First-principles data

The initial uptake of tricarbonyl(cycloheptatriene)molybdenum after the inhibitor (dimethylamino)trimethylsilane (100 Pa; a layer with a one-molecule gap in each cell wherever it stays) on bare W(110) against amorphous Si3N4 having 4.3 NH2 and 4.3 NH sites per nm² (P_prec = 10 Pa) was studied in transition-state theory on r2SCAN+rVV10 (no better than guessing on published processes) (remark: this method missed its lab check on sticking probabilities; first steps on ideal surfaces, not a film's selectivity; one patch of a glass that a learned potential made; the slab has a lower form; this approach missed its lab check on selectivity; uptake on W(110) may be too high), where its log10 of the W(110)/Si3N4 uptake rate ratio at 150 °C equals 13.5, its log10 of the W(110)/Si3N4 uptake rate ratio at 250 °C equals 12.0 and its log10 of the W(110)/Si3N4 uptake rate ratio at 350 °C equals 11.0.